Calculated properties

Task: estimate the r²SCAN+rVV10 result for Zn3O2Te (space group P1).
Answer: ΔEf -1.2 eV per atom

Q: What does r²SCAN give for SnMnCr3V (space group P3m1)?
A: The ΔEf is 0.0 eV per atom.

Q: What does HSE give for NiYBaO4 (space group Pnma)?
A: The ΔEf is -2.5 eV per atom.

Q: What does HSE give for V2LaBaO6 (space group P4/nmm)?
A: The ΔEf is -3.1 eV per atom.

Q: What does r²SCAN+rVV10 give for Pb2Sr6NF (space group P4/mmm)?
A: The ΔEf is -1.3 eV per atom.

Q: What does r²SCAN give for Ni9Ba (space group P-3)?
A: The ΔEf is 0.0 eV per atom.

Task: estimate the r²SCAN result for L12 Fe3Ge.
Answer: ΔEf -0.1 eV per atom

Q: What does r²SCAN give for chalcopyrite ZnGeN2?
A: The ΔEf is -0.3 eV per atom.

Q: What does r²SCANh give for Cs2KCr3H12 (space group Pmna)?
A: The ΔEf is -0.2 eV per atom.

Task: estimate the r²SCAN result for Ti7Ge (space group P-6m2).
Answer: ΔEf -0.2 eV per atom

Task: estimate the r²SCAN result for Al2RuO6 (space group P-421m).
Answer: ΔEf -2.1 eV per atom

Task: estimate the r²SCAN result for Mn2Ba2O5 (space group C2).
Answer: ΔEf -2.6 eV per atom